Calculated properties

r2SCAN gives the Ru_Cu-O_i pair in Al2Cu [I4/mcm] (θ phase structure, 96-site supercell, 3.19 Å apart, sharing 2 host neighbours, O beside 4 Al) a relaxation volume difference ΔΩ_rel (pair minus sum of isolated defects) of 0.6 Å^3, a maximum host-atom displacement of 0.26 angstrom, a Ru Bader charge of -3.90 e, a shortest Ru-Al interatomic distance of 2.51 angstrom, a displacement of Ru from the ideal lattice site of 0.09 angstrom and an O Bader charge of -1.82 e.

r2SCAN gives the As_Si-H_i pair in NiSi [Pnma] (MnP type structure, 96-site supercell, 3.77 Å apart, sharing 1 host neighbour, H beside 3 Ni and 2 Si) a relaxation volume difference ΔΩ_rel (pair minus sum of isolated defects) of 0.1 Å^3, a maximum host-atom displacement of 0.15 angstrom, an As Bader charge of -0.12 e, a shortest As-Ni interatomic distance of 2.29 angstrom, a displacement of As from the ideal lattice site of 0.03 angstrom and a H Bader charge of -0.29 e.